Simulation summary

Within DFT (PBEsol), titanium aluminide (TiAl) [P4/nmm, no. 129] (-1.5% uniaxial strain along [100], other dimensions held) (remark: doubtful) is found to have a mean carrier speed at the Fermi energy of 2.695 10⁵ m/s.
A sheet of ZrTe2 was studied in DFT (PBE), where its workfunction equals 4.87 eV.
MoS<sub>8</sub>VW<sub>2</sub> [Pmm2, no. 25] was studied in DFT (PBEsol), where its D(E) averaged from about 0.4 eV below to about 0.4 eV above E<sub>F</sub> equals 0.235 states/eV per atom.
AsBi<sub>4</sub>BrO<sub>4</sub> [C2/m, no. 12] was studied in DFT (PBE), where its cell volume per atom equals 20.1 Å^3/atom.
Ag<sub>2</sub>ClF [P4/mmm, no. 123] was studied in DFT (PBEsol) (remark: without LO-TO splitting), where its highest optical phonon frequency at Γ equals 260 cm^-1.
S<sub>8</sub>Sn<sub>2</sub>TiZr [P2/m, no. 10] (+1.6% biaxial strain in the (001) plane) was studied in DFT (LDA), where its D(E) averaged from about 0.4 eV below to about 0.4 eV above E<sub>F</sub> equals 0.216 states/eV per atom.
NbP<sub>2</sub>Ta [P-6m2, no. 187] was studied in PET-OMat-S (machine-learned potential) (remark: doubtful: it relaxed to a cell whose proportions differ from the given one's by over 8%), where its cell volume per atom equals 16.5 Å^3/atom.
Sc2In3AlN6 [Amm2] (-3% uniaxial strain along [010]) was studied in PET-MAD-S 1.6 (machine-learned potential), where its strain energy per atom equals 8.706 meV per atom and its uniaxial stress (tension positive) equals -8.526 GPa.